First-principles data

RPBE run on single Os adatom at an A-type step on Os(0001) (remark: the same calculation in r2SCAN+rVV10 missed its lab check on metal adatoms) finished: adatom binding energy at the foot of the step, relative to the free atom (negative if bound) = -7.318 eV